Computed values

Ga3As2Sb (I-4m2) by DFT-PBEsol (remark: doubtful: the gap is so narrow that the bands may be crossed or inverted) → calculated band gap 0.03 eV
GaIn3TeSe3 (P3m1, trigonal), Si_Ga, 1 out of 4 by HSEsol (remark: doubtful) → net spin moment of the cell 0.500 μB, largest spin moment on one atom 0.039 μB
(001)-oriented GdSb surface (Fm-3m, cubic), 15.3 Å thin film by MACE-MPA-0 (machine-learned potential) → surface energy 0.60 J/m2
AlGa2SbAs2 (P3m1, trigonal) by DFT-HSE06 → calculated band gap 0.63 eV
Zn2STe (P-4m2, tetragonal) by PBE+D3 → calculated widest gap near the Fermi level 0.921 eV, calculated gap between filled and empty levels 0.921 eV; vs measured: ZnS0.5Te0.5 (alloy): band gap 2.36 eV
As4S3Se3 (Cm), sheet, 2 layers by PBE+D3(BJ) → cleavage energy 0.47 J/m2
SnSi2O6 (C2, monoclinic) by DFT-r2SCAN → mean electron mass 0.58 m_e
Sn2MgBr6 (P-31m, trigonal) by PET-MAD-S 1.6+D3(BJ) (machine-learned potential) → bulk modulus 33 GPa
MoTaN2 (P3m1, trigonal), neutral V_N (site 3 of 4), 32-atom simulation cell, with respect to the elemental phases by DFT-PBEsol → defect formation energy 1.99 eV
LiSbTe2 (P-3m1), (10-10) surface, 3.7 Å film by DFT-HSE06 → work function 5.55 eV
(11-20)-oriented Ga5PAs4 surface (R3m, rhombohedral), 4.0 Å thin film by DFT-PBEsol → surface energy 0.58 J/m2
TaNbAsP (Imm2) by DFT (LDA) (remark: doubtful: it includes the strain energy of another functional's geometry) → energy of formation -0.89 eV/atom
Ag6LiKSe4 (Cm, monoclinic) by DFT-PBE → density of states within about 0.4 eV of the Fermi level 0.064 states/eV per atom
Al2Ga2PNSb2 (P2, monoclinic) by DFT-r2SCAN → calculated band gap 0.00 eV
(11-20)-oriented Bi2ZnCdK2 surface (P-6m2, hexagonal), 4.8 Å thin film by DFT-PBEsol → mean distance to the nearest neighbour 2.876 Å, distance between the film's outermost nuclei 3.230 Å, shortest distance between two atoms 2.576 Å
PbCdTe2 (R-3m), Bi substituting for Pb, 1 in 7 by vdW-DF-C09 (remark: doubtful: it includes the strain energy of another functional's geometry) → substitution energy 0.37 eV